Computed values

Formula	System	Method	Remark	IIR per cell (E ⊥ surface) [km/mol]
β-Si3N4(0001) with 6.0 NH2 and 6.0 NH per nm²	band of the Si-N stretch of NH bonded to Mo and Si (mixed with the Si-N stretch of NH2 bonded to Si; Mo-N stretch of NH bonded to Mo and Si; one mode per cell) at the reacting site after the step N-H* + Mo(NtBu)2(NMe2)2 → N-Mo(NtBu)2(NMe2)* + HNMe2, 1.5 nm² cell	DFT-PBEsol	not checked against measurements; the product may have lower forms	180
amorphous SiO2 with 4.1 OH per nm²	band of the N-C stretch of CH2 bonded to C and N (mixed with the N-C stretch of CH3 bonded to N; one mode per cell) at the reacting site before the step O-H* + (O)2Hf(NEtMe)2* → (O)3Hf(NEtMe)* + HNEtMe (earlier: Hf(NEtMe)4 binds at O-H and loses NEtMe as HNEtMe, then the grafted group loses NEtMe as HNEtMe to another O-H), 1.5 nm² cell	r2SCAN+rVV10	not checked against measurements; one small patch, and a learned potential made the glass	0.6
amorphous InGaZnO4 with 6.9 OH/nm²	band of the bend of OH bonded to two Zn (mixed with the bend of OH bonded to Ga; the higher in wavenumber of 2 such; one mode per cell) at the reacting site after the step O-HfCl3* + H2O → O-HfCl2(OH)* + HCl (earlier: HfCl4 binds at O-H and loses Cl as HCl), cell covering 1.2 square nanometres	r2SCAN+rVV10	not checked against measurements; one small patch, and a learned potential made the glass; other bonds also changed, which the equation doesn't show; the product may have lower forms	0.0
hydroxylated m-HfO2(001) (7.6 μ-OH per nm²)	band of the O-H stretch of OH bonded to two Hf (the lower in wavenumber of 2 such; one mode per cell) at the reacting site after the step O-H* + O-MoO2Cl* → (O)2MoO2* + HCl (earlier: MoO2Cl2 binds at O-H and loses Cl as HCl), cell covering 1.1 square nanometres	rev-vdW-DF2	not checked against measurements; the product may have lower forms	7.6
bare Ru(0001)	band of the up-and-down vibration of H bonded to three Ru (one mode per cell) at the reacting site after the step SiHMe3 → SiMe3* + H*, 1.0 nm² cell	r2SCAN+rVV10	not checked against measurements; the product may have lower forms	0.0
Si(110) with adsorbed H covering the rest of the surface	band of the rock of SiH3 bonded to Si (mixed with the rock of SiH3 bonded to Ge; 2 modes per cell) at the reacting site after the step Si2H6(g) → SiH3* + SiH3* (at two bonded surface atoms (bare Si and bare Ge)), cell covering 1.3 square nanometres	rev-vdW-DF2	not checked against measurements; the product may have lower forms	0.9
pristine hexagonal La2O3(0001)	band of the Hf-O stretch of O bonded to Hf and three La (mixed with the La-O stretch of O bonded to Hf and three La; Hf-O stretch of O bonded to Hf and two La; one mode per cell) at the reacting site after the step HfCl4 → HfCl3* + Cl*, cell covering 1.2 square nanometres	r2SCAN+rVV10	not checked against measurements; other bonds also changed, which the equation doesn't show; the product may have lower forms	24
hydroxylated α-Al2O3(1-102), with 4.1 terminal OH and 4.1 bridging OH per nm²	band of the antisymmetric Si-C stretch of CH3 bonded to Si (mixed with the rock of CH3 bonded to Si; one mode per cell) at the reacting site after the step O-H* + SiMe3(NMe2) → O-SiMe3* + HNMe2, 1.2 nm² cell	rev-vdW-DF2	not checked against measurements; the product may have lower forms	0.4
adsorbate-free Rh(111)	band of the C-H stretch of CH3 bonded to two Rh (the higher in wavenumber of 2 such; one mode per cell) at the reacting site after the step AlMe3 → AlMe2* + Me*, cell covering 1.0 square nanometres	DFT-PBEsol	not checked against measurements; the product may have lower forms	5.7